We ran RPBE//rev-vdW-DF2 on the reaction Ru(EtCp)(dmpd)* + H* → Ru(dmpd)* + EtCpH* on Ru(0001) precovered with 5.0 H per nm² (1.59 nm² cell, EtCpH: 1-ethylcyclopentadiene, dmpd: 2,4-dimethylpentadienyl) (remark: the search may have missed a lower arrangement of the layer; the path may rise further; only an estimate, as no saddle converged) and found that its energy barrier measured from the isolated adsorbed reactants is 1.04 eV.
We ran rev-vdW-DF2 on the reaction CH₃CCH* + O* → CH₃CC* + OH* on the Mo(321) surface (remark: this method missed its lab check) and found that its energy barrier measured from the isolated adsorbed reactants is 1.42 eV.